{"compound": "La4Bi2O", "space_group": "I4mm", "method": "r2SCAN+rVV10", "magnetic moment [μB/atom]": 0.23}